r2SCAN gives Ta3W2Mo (space group Cmmm) a volume of 16.8 Å³ per atom.